Task: estimate the SevenNet-l3i5 (machine-learned potential) result for CaWO4 (I41/a).
Answer: lowest q = 0 optical phonon frequency ν<sub>opt</sub> (minus sign if imaginary) 69.20 cm-1